Q: What does TM give for N_{O} (3-fold site) in ordered Hf0.75Ti0.25O2 (space group P-43m) (1/16 substitution) (remark: doubtful: it includes the strain energy of another functional's geometry)?
A: The substitution energy E_sub is 5.29 eV.

Task: estimate the rVV10 result for Ag3PSe4(100) surface (space group Pmn21) (7.8-Å-thick slab) (remark: doubtful: it includes the strain energy of another functional's geometry).
Answer: surface energy 0.40 J m-2

Task: estimate the DFT (r2SCAN) result for HfAuAg(110) surface (space group P4/mmm) (7.5-Å-thick slab).
Answer: surface energy 1.32 J m-2

Q: What does EAM (force field) give for TiFePt2(100) surface (space group I4/mmm) (7.7-Å-thick slab)?
A: The surface energy is 2.31 J m-2.